Simulation summary

formula	system	theory	remark	result
one Si atom on free-standing graphene with a six-atom hole (one ring)	-	RPBE-D3(0) on r²SCAN+rVV10 geometries	barely checked against measurements	binding energy (at its deepest site, against the free atom, positive if bound) 6.93 eV; energy relative to an adatom on the pristine sheet (at its deepest site) -6.50 eV
H-MoTe<sub>2</sub> monolayer on polar monolayer Ga<sub>2</sub>Te<sub>3</sub> with the α-In<sub>2</sub>Se<sub>3</sub> structure	2×2 on √3×√3 cells, rotated by 30°, the polar layer strained to fit, as the polar layer's dipole switches from away from H-MoTe2 to toward it	r²SCAN+rVV10	not checked against measurements	change in energy 1.26 meV/Å²; change in the electrostatic potential step (vacuum above minus below) 1.615 V; change in the valence band offset (H-MoTe2's edge minus the polar layer's) -0.746 eV; change in the conduction band offset (H-MoTe2's edge minus the polar layer's) -0.772 eV; change in the mean electrostatic potential at H-MoTe2's atoms relative to the polar layer's 0.741 V
gaseous Ti(NMe2)3(O2CH)⁻	doublet, anion of: tris(dimethylamido)(formato)titanium	ωB97X-D3(BJ)	-	Hirshfeld charge on the Ti atom 0.43 e; Hirshfeld charge on each dimethylamido ligand -0.34 e; Hirshfeld charge on the formato ligand -0.40 e; Hirshfeld spin population on the Ti atom 0.90; Hirshfeld spin population on each dimethylamido ligand 0.04; Hirshfeld spin population on the formato ligand 0.03
gas-phase protolysis Ru(acac)2(CO)2 + HCl → Ru(acac)Cl(CO)2 + Hacac	Hacac: acetylacetone (enol), acac: acetylacetonate	transition-state theory with Eckart tunneling on r²SCAN-D4//ωB97X-D3(BJ) (ωB97X-V for some structures)	the same calculation in ωB97M-V missed its lab check on rates	log10 of the rate constant in cm³ molecule⁻¹ s⁻¹ (100 °C, high-pressure limit) -23.9; log10 of the rate constant in cm³ molecule⁻¹ s⁻¹ (200 °C, high-pressure limit) -21.6; log10 of the rate constant in cm³ molecule⁻¹ s⁻¹ (300 °C, high-pressure limit) -20.2; log10 of the rate constant in cm³ molecule⁻¹ s⁻¹ (400 °C, high-pressure limit) -19.1